First-principles data

amorphous In-Ga-Zn oxide (In:Ga:Zn = 1:3:2), H atom (neighbours Zn at 1.62 Å (which has 3 O), In at 2.17 Å (4 O); nearest O at 2.25 and 2.39 Å) at interstitial H (charge 0; as H on metal; nearest metals Zn at 1.6 Å, In at 2.2 Å, Ga at 2.5 Å, Ga at 3.1 Å and Ga at 3.2 Å) by LAK on r²SCAN geometries (remark: a learned potential made the glass; the structure isn't a minimum in HSE06; this form is never the stable one in HSE06) → one-third of the trace of the ¹H hyperfine tensor 232 MHz, weakest principal hyperfine coupling to the hydrogen-1 nucleus 231 MHz, ¹H hyperfine interaction along the principal axis of second-strongest coupling 232 MHz, principal ¹H hyperfine coupling constant of greatest magnitude 233 MHz
rhombohedral Ag₃BO₃ (#155), relaxed using the r2SCAN functional by LAK + Boltzmann transport with a constant relaxation time (remark: the same calculation in r2SCAN missed its lab check on Hall coefficients for a constant mean free path; its Fermi surface is small, so slight doping could change this greatly; the lattice has imaginary phonons at 295 K in one or more functionals; a component's sign depends on the scattering that is assumed) → ordinary Hall effect (OHE) coefficient in a weak a-axis magnetic field at 295 K (negative for electrons) -175 ×10⁻¹⁰ m³/C, 295 K low-field ordinary Hall coefficient (B along c, electrons negative, holes positive) -221 ×10⁻¹⁰ m³/C, orientation-averaged normal Hall coefficient at 295 K (low field, negative for n-type conduction) -190 ×10⁻¹⁰ m³/C